formula, functional, remark, result
a-Ta0.77Hf0.23Ox, r2SCAN meta-GGA, a learned potential made the glass, zero-frequency dielectric constant 18.2
amorphous titanium germanium oxide (Ge/(Ti+Ge) = 0.15), r2SCAN with HSE06's shift, a learned potential made the glass, calculated optical gap E_opt from Tauc extrapolation 4.03 eV; index of refraction (n) for 633 nm light 2.294
"amorphous boron-carbon (10 at.% B and 90 at.% C, mass density 2.898 g cm⁻³)", r2SCAN+rVV10, a learned potential made the glass, E 574 GPa; mean number of nearest neighbours 3.62; mean bond distance 1.530 Å; energy of formation 0.561 eV atom⁻¹; scalar pressure 5.6 GPa
amorphous Si69Ca31 oxynitride with 58% N, r2SCAN meta-GGA, a learned potential made the glass, zero-frequency dielectric constant 9.61
amorphous Si17Ga6Se77, r2SCAN+D3, a learned potential made the glass, calculated bandgap energy with band tails omitted 1.66 eV
a-Se0.7As0.24Sb0.06, HSE06 hybrid DFT, a learned potential made the glass, calculated bandgap energy with band tails omitted 2.07 eV
amorphous Hf54Lu32Si14 oxide, r2SCAN meta-GGA, a learned potential made the glass, zero-frequency dielectric constant 15.8
a-Te0.67Ge0.17S0.16, r2SCAN+rVV10, a learned potential made the glass, material density 5.048 g/cm³; E 18.9 GPa; mean number of nearest neighbours 2.48; mean bond distance 2.625 Å; energy of formation 0.00674 eV atom⁻¹